amorphous indium gallium zinc oxide with an atomic ratio of In:Ga:Zn = 1:1:2, Zn atom (bonded to 6 O at 2.04 to 2.25 Å), defect-free, quenched sample 3 / LAK on r2SCAN geometries (remark: such values missed their lab check; a learned potential made the glass) / ⁶⁷Zn NQCC (C_Q): 9.0 MHz
amorphous indium gallium zinc oxide with an atomic ratio of In:Ga:Zn = 5:1:6, Zn atom (bonded to 5 O; to 4 O without the defect; 2.76 Å from the defect) at interstitial H (charge -1; as a hydroxyl; nearest metals Zn at 2.3 Å, Zn at 2.4 Å, Zn at 2.8 Å, Zn at 2.8 Å and In at 2.8 Å) / HSE06 on r2SCAN geometries (remark: such values missed their lab check; a learned potential made the glass; it may ionize in a larger cell; metals trap two of the electrons, and in HSE06 such forms are almost never as stable as charge +1; includes a lasting rearrangement of the glass) / ⁶⁷Zn NQCC (C_Q): 9.5 MHz
amorphous indium gallium zinc oxide with an atomic ratio of In:Ga:Zn = 1:3:6, Zn atom (bonded to 4 O at 1.94 to 1.99 Å), defect-free, quenched sample 1 / LAK on r2SCAN geometries (remark: such values missed their lab check; a learned potential made the glass; the sign means little, as η is near 1) / ⁶⁷Zn NQCC (C_Q): -14.7 MHz
a-In-Zn-O (cation ratio In:Zn = 1:3), Zn atom (bonded to 4 O; 3.72 Å from the defect) at an O vacancy (charge +2; the missing O was bonded to 1 In and 3 Zn; nearest metals Zn at 1.9 Å, In at 2.6 Å, Zn at 2.7 Å, Zn at 2.7 Å and Zn at 3.1 Å) / HSE06 on r2SCAN geometries (remark: such values missed their lab check; a learned potential made the glass; the sign means little, as η is near 1) / ⁶⁷Zn NQCC (C_Q): -19.3 MHz
amorphous indium gallium zinc oxide with an atomic ratio of In:Ga:Zn = 1:3:2, Zn atom (bonded to 4 O; 3.65 Å from the defect) at interstitial H (charge +1; as a hydroxyl; nearest metals Zn at 2.2 Å, Zn at 2.4 Å, Ga at 2.4 Å, Zn at 2.5 Å and Zn at 2.5 Å) / HSE06 on r2SCAN geometries (remark: such values missed their lab check; a learned potential made the glass) / ⁶⁷Zn NQCC (C_Q): 21.4 MHz
InGaZnO4 quenched into the amorphous state at 270 K ps⁻¹, Zn atom (bonded to 4 O; 3.93 Å from the defect) at an O vacancy holding two H (charge +2; as one H on metal and a hydroxyl; the missing O was bonded to 2 In and 1 Ga; nearest metals Ga at 1.8 Å, In at 2.4 Å, Zn at 2.9 Å, In at 3.0 Å and In at 3.7 Å) / LAK on r2SCAN geometries (remark: such values missed their lab check; a learned potential made the glass) / ⁶⁷Zn NQCC (C_Q): 19.7 MHz
a-Ga-Zn-O (cation ratio Ga:Zn = 1:5), Zn atom (bonded to 4 O; 3.69 Å from the defect) at interstitial H (charge -1; as a hydroxyl; nearest metals Zn at 2.5 Å, Zn at 2.6 Å, Zn at 2.7 Å, Zn at 3.0 Å and Zn at 3.0 Å) / HSE06 on r2SCAN geometries (remark: such values missed their lab check; a learned potential made the glass; it may ionize in a larger cell; metals trap two of the electrons, and in HSE06 such forms are almost never as stable as charge +1) / ⁶⁷Zn NQCC (C_Q): -21.6 MHz
amorphous In-Ga-Zn oxide (In:Ga:Zn = 2:1:3), Zn atom (bonded to 4 O; 2.70 Å from the defect) at an O vacancy holding one H (charge -1; as H on metal; the missing O was bonded to 1 In, 2 Ga and 1 Zn; nearest metals Ga at 1.3 Å, In at 1.7 Å, Zn at 2.7 Å, Ga at 3.1 Å and Zn at 3.3 Å) / LAK on r2SCAN geometries (remark: such values missed their lab check; a learned potential made the glass; metals trap two of the electrons, and in HSE06 such forms are almost never as stable as charge +1) / ⁶⁷Zn NQCC (C_Q): 30.2 MHz